Simulation summary

DFT-PBEsol run on intermetallic TiCoNiAl(110) surface (space group P4mm), 6.2 Å film finished: electronic density of states near the Fermi level (within about 0.2 eV) = 0.706 states/eV per atom
DFT-PBE run on indium bismuth telluride In2BiTe3 (space group P-3m1), (10-10) surface plane, 11.5 Å film finished: electron work function = 3.92 eV
MACE-MPA-0 (machine-learned potential) run on ScAl (space group R-3m), Cd substituting for Al, under +4.5% of biaxial strain in the (111) plane, 1 in 16 finished: substitution energy E_sub = 0.24 eV
DFT-HSE06 run on CsKBr2 (space group R-3m), (11-20) surface, 5.0 Å film finished: IP = 6.43 eV